Computed values

According to r2SCAN on r2SCAN+rVV10 geometries, a surface Ti atom (bonded to 5 O, and to O of the adsorbate; 0.9 Å below the adsorbate-free surface's top heavy atom; one of 2 alike) beside intact adsorbed acetylacetone (enol) on bare anatase TiO2(101) (coverage 0.86 per nm²) (remark: less sure, as electrons probably drifted into a level that the hole pulls down) has a final-state partial charge on Ti from Bader analysis, including the charge of the core hole of 2.07 e.